DFT results

Be2CoFe (I4/mmm) | r²SCAN | highest magnetic moment on any atom 2.62 μ_B | magnetization 0.00 T | modulus of the electron spin polarization P(EF) 0.00 %
CoRhGe2 (P21) | r²SCAN | highest magnetic moment on any atom 1.09 μ_B | magnetization 0.00 T | energetic preference for ferromagnetism over the lowest-lying alternative ordering -33 meV per magnetic atom
Sn8CuSrBa6O24 (Amm2) | r2SCANh (remark: the magnetic order is undecided) | highest magnetic moment on any atom 0.68 μ_B | magnetization 0.02 T | energetic preference for ferromagnetism over the lowest-lying alternative ordering 0.0 meV per magnetic atom
Y11ThTa3TcO28 (P2) | PBE0 (remark: the magnetic order is undecided) | highest magnetic moment on any atom 1.78 μ_B | magnetization 0.06 T